{"formula": "MgBeSi2P4", "sg": "I-4", "xc": "DFT-r2SCAN", "K_0 [GPa]": 88}
{"formula": "G-phase Ti6Co7Al16", "xc": "PBEsol+DMFT at 600 K with a fixed double counting, paramagnetic", "DMFT-calculated electronic gap of the paramagnet [eV]": 0.0, "mass renormalisation factor within DMFT": 1.31, "Sommerfeld coefficient γ per formula unit from DMFT [mJ/(mol K²)]": 83.3, "largest unscreened (instantaneous) local moment along one axis within DMFT [μ_B]": 1.67, "long-time μ_loc (DMFT) [μ_B]": 0.30}
{"formula": "Li2BaSiTe4", "sg": "I-42m", "xc": "diffusion Monte Carlo on cohesion (with LDA's fixed nodes, against r2SCAN)", "DMC correction to E_coh [eV atom⁻¹]": 0.08}
{"formula": "scheelite ScVO4(101) slab", "xc": "DFT-r2SCAN", "surface energy [J m-2]": 0.93}
{"formula": "ZrW7", "sg": "Im-3m", "xc": "PBEsol+DMFT at 600 K with a fixed double counting", "magnetic-ion character at the poorer band edge in DMFT, set to 0 if gapless or if a wide band determines the gap [%]": 0.00}
{"formula": "Fe3Ge", "sg": "Pm-3m", "xc": "PBEsol+DMFT at 600 K with a fixed double counting", "magnetic-ion character at the poorer band edge in DMFT, set to 0 if gapless or if a wide band determines the gap [%]": 0.00, "site-averaged persistent magnetic moment μ_Fe in DMFT [μ_B]": 1.73}
{"formula": "TaGa3", "sg": "I4/mmm", "xc": "DFT-r2SCAN", "K_0 [GPa]": 143}
{"formula": "MnPd4", "sg": "I4/m", "xc": "DFT-r2SCAN", "shear modulus μ [GPa]": 54, "modulus of elasticity [GPa]": 146}
{"formula": "Ni3Sb(021) slab", "sg": "Pmmn", "case": "non-spin-polarized", "xc": "DFT-PBEsol", "electron work function [eV]": 4.76}
{"formula": "Li2NiSiO4", "sg": "Pmn2_1", "xc": "r2SCAN+U", "shear modulus μ [GPa]": 52, "modulus of elasticity [GPa]": 133}
{"formula": "Fe7Co2(01-13) slab", "sg": "P-3m1", "xc": "DFT-r2SCAN", "surface energy [J m-2]": 2.61}
{"formula": "brucite Mg(OH)2", "sg": "P-3m1", "case": "scheme: MBD-FI, parts: layers", "xc": "HSE06+MBD-FI (on r2SCAN+rVV10's structures)", "E_exf (HSE06+MBD-FI) [meV/Å²]": 32.9}
{"formula": "Al2S3", "sg": "Imm2", "xc": "r2SCAN+rVV10", "magnetic moment per atom [μB/atom]": 0.00}
{"formula": "P4Se5", "sg": "Pna2_1", "xc": "DD-RSH-CAM with spin-orbit coupling", "calculated difference between the lowest direct and fundamental band gaps (E_dir − E_g) in DD-RSH-CAM [eV]": 0.02}
{"formula": "sulvanite Cu3NbTe4", "xc": "r2SCAN+rVV10", "shear modulus μ [GPa]": 25, "modulus of elasticity [GPa]": 62}
{"formula": "Ti4MoCo", "sg": "Amm2", "case": "(100) surface", "xc": "DFT-r2SCAN", "surface energy [J m-2]": 2.14}
{"formula": "TiNiB3", "sg": "Cmcm", "xc": "DFT-r2SCAN", "K_0 [GPa]": 260}
{"formula": "ZnSnF6", "sg": "R-3", "xc": "r2SCAN+rVV10", "shear modulus μ [GPa]": 30, "modulus of elasticity [GPa]": 71}
{"formula": "SrNi4O8", "sg": "R-3m", "xc": "r2SCAN+DMFT at 600 K, paramagnetic", "largest unscreened (instantaneous) local moment along one axis within DMFT [μ_B]": 1.84, "maximum single-axis long-lived local moment of the paramagnetic phase from DMFT [μ_B]": 1.80}
{"formula": "tetragonal NaAlH4", "xc": "DFT-r2SCAN", "K_0 [GPa]": 21}
{"formula": "TlScS2", "sg": "P6_3/mmc", "xc": "DFT-r2SCAN", "volume per atom [A^3/atom]": 23.2}
{"formula": "MgZnSi2P4", "sg": "I-4", "xc": "DFT-HSE06", "modulus of elasticity [GPa]": 117.1, "shear modulus μ [GPa]": 46, "volumetric elastic modulus [GPa]": 86, "universal anisotropy index": 0.61}
{"formula": "Zn4MnS5", "sg": "P3m1", "xc": "DFT-r2SCAN", "formation enthalpy [eV atom⁻¹]": -1.00}
{"formula": "FeCuAl", "sg": "P4/nmm", "xc": "DFT-r2SCAN", "formation enthalpy [eV atom⁻¹]": -0.20}
{"formula": "Nb2VC2", "sg": "R-3m", "xc": "DFT-r2SCAN", "calculated band gap E_g [eV]": 0.00}
{"formula": "Ga2BiSb(102) slab", "sg": "I-42d", "xc": "r2SCAN+rVV10", "surface energy [J m-2]": 0.60}
{"formula": "CoIr3", "sg": "I4/mmm", "xc": "DFT-r2SCAN", "magnetic moment per atom [μB/atom]": 0.66}
{"formula": "NaLiCdO2", "sg": "P3m1", "xc": "DFT-r2SCAN", "shear modulus μ [GPa]": 27, "modulus of elasticity [GPa]": 73}
{"formula": "V3Si2O8", "sg": "Pc", "xc": "r2SCAN+U", "mass per unit volume [g/cm^3]": 4.25, "E_compound − E_competing phases [meV atom⁻¹]": 26}
{"formula": "BaSn3S4", "sg": "Pm", "xc": "r2SCAN+rVV10", "volume per atom [A^3/atom]": 26.4}
{"formula": "Na3AlAs2(010) slab", "sg": "Ibam", "xc": "DFT-r2SCAN", "surface energy [J m-2]": 0.34}
{"formula": "CeNiSb", "sg": "F-43m", "xc": "DFT-r2SCAN", "remark": "the magnetic order is undecided", "highest magnetic moment on any atom [μ_B]": 0.88, "μ_0M [T]": 0.16, "FM stabilisation energy against the most favourable competing order [meV per magnetic atom]": 3}